crystal & case & functional & remark & result \\
\hline
C on Ga's site with added H near the interface of Si3N4 on the polar faces of GaN & d = 0.5 Å into GaN, interface 1: Ga-polar GaN(0001)/Si3N4 & HISS & one site in one model; a metastable level in HSE06; includes a wider rearrangement of the stack; the same calculation in HSE06 missed its lab check & transition level above valence band of GaN (+2/+1) 2.45 eV; transition level above valence band of GaN (+1/0) 2.78 eV \\
oxygen-vacancy–hydrogen complex near the interface of Al2O3-capped GaN(0001) & a-Al2O3/GaN(000-1) N-face, interface 2, 1.1 Å into the a-Al2O3 & TASK & one site in one model; the passivant doesn't stay bonded at the defect; the defect moves or rebonds away from this site; includes a wider rearrangement of the stack; its depth differs with its charge; the same calculation in HSE06 missed its lab check & transition level above valence band of GaN (+3/+1) 1.67 eV \\
nitrogen-vacancy–hydrogen complex near the interface of Al2SiO5-capped GaN(0001) & d = 1.5 Å into GaN, interface 1: Ga-polar GaN(0001)/Al2SiO5 & TASK & one site in one model; a metastable level in HSE06; the passivant doesn't stay bonded at the defect; the same calculation in HSE06 missed its lab check & transition level above valence band of GaN (+1/0) 1.47 eV \\
N vacancy with added F near the interface of SiO2 on the polar faces of GaN & d = 3.9 Å into GaN, interface 1: Ga-polar GaN(0001)/SiO2 & HISS & one site in one model; a metastable level in HSE06; the same calculation in HSE06 missed its lab check & transition level above valence band of GaN (+2/+1) 3.22 eV; transition level above valence band of GaN (+1/0) 2.72 eV \\